First-principles data

We ran DFT (r2SCAN) on the (011) Be2Cu6Si3 surface (Ibam, orthorhombic) and found that its work function is 4.83 eV. When the (20-21) LuScTe2 surface (P-3m1, trigonal) is calculated with r²SCAN+rVV10, the work function is 3.16 eV. We ran DFT (r2SCAN) on the (10-10) AlOs2Ti surface (P63/mmc, hexagonal) and found that its work function is 4.35 eV. We ran DFT (r2SCAN) on the (0001) surface of Na4Cl (R-3m) and found that its work function is 2.82 eV. When the (101) surface of TaPt3 (Pmmn) is calculated with DFT (r2SCAN), the work function is 5.26 eV. When the (10-12) hexagonal Laves phase Ir3Mg2Si surface is calculated with DFT (r2SCAN), the work function is 4.17 eV. When the (100) surface of CaHgSi (F-43m) is calculated with DFT (r2SCAN), the work function is 3.13 eV. We ran DFT (r2SCAN) on the (11-26) surface of V2Mo3 (R-3m) and found that its work function is 3.93 eV. We ran DFT (r2SCAN) on the (0001) Be6Cu5Li2 surface (R-3m, rhombohedral) and found that its work function is 2.96 eV. We ran DFT (r2SCAN) on the (311) Ag2Na surface (Fd-3m, cubic) and found that its work function is 3.47 eV. When the (100) surface of Lu2Sc2C3 (I213) is calculated with DFT (r2SCAN), the work function is 3.06 eV. When the (211) CsCl-type AlIr surface is calculated with DFT (r2SCAN), the work function is 4.87 eV. When the (201) Ag2BaLaO4 surface (P4/mmm, tetragonal) is calculated with DFT (r2SCAN), the work function is 3.49 eV. We ran DFT (r2SCAN) on the (11-21) surface of IrB (P-6m2) and found that its work function is 5.01 eV. We ran DFT (r2SCAN) on the (01-15) L11 AgPt surface (R-3m, rhombohedral) and found that its work function is 4.78 eV. We ran DFT (PBEsol) on the (101) surface of TiV3O (P4/mmm) and found that its work function is 3.82 eV. We ran r²SCAN+rVV10 on the (211) TaV2 Laves phase surface (Fd-3m, cubic) and found that its work function is 4.12 eV. When the (100) Os2RuZr6 surface (I4/mcm, tetragonal) is calculated with DFT (r2SCAN), the work function is 3.70 eV. We ran r²SCAN+rVV10 on the (0001) Au2Bi3 surface (P63/mmc, hexagonal) and found that its work function is 4.26 eV. We ran DFT (r2SCAN) on the (10-10) D019 InTi3 surface and found that its work function is 4.22 eV. We ran DFT (r2SCAN) on the (331) Ga4In2Li surface (Fmmm, orthorhombic) and found that its work function is 4.01 eV. When the (10-12) GeOTm surface (P-3m1, trigonal) is calculated with DFT (r2SCAN), the work function is 3.80 eV. When the (100) CoNbPb surface (F-43m, cubic) (no spin) is calculated with DFT (r2SCAN), the work function is 3.68 eV. We ran DFT (r2SCAN) on the (110) surface of WRuOs (Cmcm) and found that its work function is 4.81 eV.